Calculated properties

formula, system, functional, remark, isotropic ¹H hyperfine coupling [MHz], principal ¹H hyperfine value (smallest in size) [MHz], principal ¹H hyperfine value (middle in size) [MHz], principal ¹H hyperfine value (largest in size) [MHz]
a-GaZnO (Ga:Zn = 1:1), "H atom (neighbours Ga at 1.70 Å (which has 3 O), Zn at 1.70 Å (3 O); nearest O at 2.61 and 2.76 Å) at an O vacancy holding one H (charge 0; as H on metal; the missing O was bonded to 2 Ga and 2 Zn; nearest metals Zn at 1.9 Å, Ga at 2.1 Å, Ga at 2.1 Å, Zn at 2.3 Å and Zn at 3.2 Å)", LAK on r²SCAN geometries, not checked against measurements; a learned potential made the glass; this form is never the stable one in HSE06, 28.6, 26.1, 26.4, 33.2